According to HSE06 on r2SCAN+rVV10 geometries, a free-standing (001) slab of polar orthorhombic (Pca21) ZrO2 with 6 cation layers (polar axis along c, uptake of 2 H2O per face per 27 Å² cell, face polarity as cut) (remark: not checked against measurements; the film left that phase as it relaxed, and what it became depends on the search) has a slab energy in excess of the bulk crystal and free H2O at 0 K, divided by the total area of both surfaces of -0.165 J/m^2 and an energy above the monoclinic bulk (space group P21/c), with H2O referenced to the free molecule at 0 K of 17.0 meV per cation. According to PBEsol on r2SCAN+rVV10 geometries, an unsupported 8-cation-layer Hf0.5Zr0.5O2 (100) slab cleaved from the tetragonal P42/nmc phase (clean slab, Hf and Zr on alternating planes, indexed to a 3.6 × 3.6 × 5.2 Å bulk cell) (remark: not checked against measurements; the film left that phase as it relaxed, and what it became depends on the search) has a surface excess energy per unit area relative to the parent crystal, averaged over both sides of 1.208 J/m^2, an energy with respect to the bulk monoclinic (P21/c) phase of 456.4 meV per cation and a magnitude of the vacuum-level offset between the two faces of 0.00 eV. According to r2SCAN on r2SCAN+rVV10 geometries, a free-standing (111) slab of polar orthorhombic (Pca21) HfO2 with 2 cation layers (polar along c, 4 O removed from each face per 45 Å² cell and 2 F added per O removed, polarity labels refer to the as-cut slab) (remark: not checked against measurements; the film left that phase as it relaxed, and what it became depends on the search; the phase may yet survive in DFT) has a surface excess energy per unit area, averaged over the top and bottom surfaces and referenced to the crystal and free HF and H2O at 0 K of -1.118 J/m^2, an E_form referenced to monoclinic P21/c bulk and free molecular HF and H2O at 0 K of -722.1 meV per cation, a ΔE per O → 2 F exchange vs. the bare slab (HF in, H2O out, negative if favorable) of -1.739 eV and an electron potential energy in vacuum outside the positive polar surface minus that outside the negative one of -0.26 eV. According to r2SCAN+rVV10, a free-standing θ-Al2O3(-201) slab (C2/m) with 4 cation layers (indices defined for lattice constants 11.8, 2.9, 5.6 Å, nothing adsorbed) (remark: not checked against measurements; the film left that phase as it relaxed, and what it became depends on the search) has a surface excess energy per unit area relative to the parent crystal, averaged over both sides of 1.670 J/m^2, an energy relative to the bulk α (corundum, R-3c) phase of 612.3 meV per cation and a magnitude of the vacuum-level offset between the two faces of 0.00 eV.